DFT results

Q: What does DFT (r2SCAN) give for CuBSe₂ in C2/m, monoclinic?
A: The λ at the reflectance dip is 520 nm and the reflectance at the local minimum of the reflection spectrum is 14 %.

Q: What does DFT (r2SCAN) give for Ag₂Zn₉Al in P4/mmm, tetragonal?
A: The λ at the reflectance dip is 470 nm and the reflectance at the local minimum of the reflection spectrum is 75 %.

Q: What does DFT (r2SCAN) give for Sr3Mg4In2 in C2/m?
A: The λ at the reflectance dip is 480 nm and the reflectance at the local minimum of the reflection spectrum is 46 %.

Q: What does DFT (r2SCAN) give for ScMgIr4 in F-43m?
A: The λ at the reflectance dip is 720 nm and the reflectance at the local minimum of the reflection spectrum is 62 %.

Q: What does DFT (r2SCAN) give for PdIn in Pm3̄m, cubic?
A: The λ at the reflectance dip is 600 nm and the reflectance at the local minimum of the reflection spectrum is 39 %.

Q: What does DFT (r2SCAN) give for Sc6MgRh5 in Immm?
A: The λ at the reflectance dip is 480 nm and the reflectance at the local minimum of the reflection spectrum is 33 %.

Q: What does DFT (r2SCAN) give for Mg2TiRh5B2 in P4/mbm?
A: The λ at the reflectance dip is 670 nm and the reflectance at the local minimum of the reflection spectrum is 46 %.

Task: estimate the r²SCAN+rVV10 result for Ca₂CeN₂ in R3̄m, rhombohedral.
Answer: λ at the reflectance dip 700 nm and reflectance at the local minimum of the reflection spectrum 15 %

Q: What does DFT (r2SCAN) give for Ca₂Ni₂Sn₃ in C2/m, monoclinic?
A: The λ at the reflectance dip is 440 nm and the reflectance at the local minimum of the reflection spectrum is 43 %.

Task: estimate the DFT (r2SCAN) result for Fe₃Co₂ in I4/mmm, tetragonal.
Answer: λ at the reflectance dip 480 nm and reflectance at the local minimum of the reflection spectrum 49 %

Task: estimate the DFT (r2SCAN) result for Y3CuGa3Ge2 in P-62m.
Answer: λ at the reflectance dip 550 nm and reflectance at the local minimum of the reflection spectrum 50 %

Q: What does DFT (r2SCAN) give for WP₂ in C2/m, monoclinic?
A: The λ at the reflectance dip is 710 nm and the reflectance at the local minimum of the reflection spectrum is 40 %.

Task: estimate the DFT (r2SCAN) result for CuCr₄GeS₈ in F4̄3m, cubic.
Answer: λ at the reflectance dip 640 nm and reflectance at the local minimum of the reflection spectrum 32 %

Task: estimate the DFT (r2SCAN) result for D011 NiAl₃.
Answer: λ at the reflectance dip 550 nm and reflectance at the local minimum of the reflection spectrum 57 %

Q: What does DFT (r2SCAN) give for LaPd₆P₄ in P6̄m2, hexagonal?
A: The λ at the reflectance dip is 480 nm and the reflectance at the local minimum of the reflection spectrum is 36 %.

Task: estimate the DFT (r2SCAN) result for Rh₂VAl in I4/mmm, tetragonal.
Answer: λ at the reflectance dip 740 nm and reflectance at the local minimum of the reflection spectrum 51 %

Q: What does DFT (r2SCAN) give for AuTaS₂ in P6₃/mmc, hexagonal?
A: The λ at the reflectance dip is 440 nm and the reflectance at the local minimum of the reflection spectrum is 29 %.

Task: estimate the DFT (r2SCAN) result for Li₂BaCu₂P₂ in R3̄m, rhombohedral.
Answer: λ at the reflectance dip 460 nm and reflectance at the local minimum of the reflection spectrum 30 %

Q: What does DFT (r2SCAN) give for La2Rh3IrGa4 in P-4m2?
A: The λ at the reflectance dip is 630 nm and the reflectance at the local minimum of the reflection spectrum is 52 %.

Task: estimate the DFT (r2SCAN) result for Sc₂CoRu in Fm3̄m, cubic.
Answer: λ at the reflectance dip 400 nm and reflectance at the local minimum of the reflection spectrum 40 %

Q: What does DFT (r2SCAN) give for Na6Au2Ga in R-3m?
A: The λ at the reflectance dip is 550 nm and the reflectance at the local minimum of the reflection spectrum is 35 %.

Task: estimate the DFT (r2SCAN) result for VRhSb in F4̄3m, cubic.
Answer: λ at the reflectance dip 740 nm and reflectance at the local minimum of the reflection spectrum 38 %

Q: What does DFT (r2SCAN) give for Sc4ZrRu5 in P4/mmm?
A: The λ at the reflectance dip is 700 nm and the reflectance at the local minimum of the reflection spectrum is 41 %.

Q: What does DFT (r2SCAN) give for Y2InAl2 in Cmmm?
A: The λ at the reflectance dip is 520 nm and the reflectance at the local minimum of the reflection spectrum is 51 %.

Task: estimate the DFT (r2SCAN) result for Pb₂OsO₆ in P2₁/c, monoclinic.
Answer: λ at the reflectance dip 450 nm and reflectance at the local minimum of the reflection spectrum 29 %

Q: What does DFT (r2SCAN) give for SrAg₃Au in I4mm, tetragonal?
A: The λ at the reflectance dip is 700 nm and the reflectance at the local minimum of the reflection spectrum is 60 %.

Q: What does DFT (r2SCAN) give for Sr2RhPtZn in Imm2?
A: The λ at the reflectance dip is 460 nm and the reflectance at the local minimum of the reflection spectrum is 42 %.

Task: estimate the r²SCAN+rVV10 result for Zr₂Te₃ in C2/m, monoclinic.
Answer: λ at the reflectance dip 480 nm and reflectance at the local minimum of the reflection spectrum 27 %

Task: estimate the DFT (r2SCAN) result for V3Fe5 in Cmmm.
Answer: λ at the reflectance dip 630 nm and reflectance at the local minimum of the reflection spectrum 51 %

Task: estimate the DFT (r2SCAN) result for YAu4In3 in R-3m.
Answer: λ at the reflectance dip 510 nm and reflectance at the local minimum of the reflection spectrum 66 %

Q: What does r²SCAN+rVV10 give for La₈Ir₃PdTe₄ in R3̄m, rhombohedral?
A: The λ at the reflectance dip is 740 nm and the reflectance at the local minimum of the reflection spectrum is 24 %.

Q: What does DFT (r2SCAN) give for Ta5Nb4Mo in P4/mmm?
A: The λ at the reflectance dip is 550 nm and the reflectance at the local minimum of the reflection spectrum is 47 %.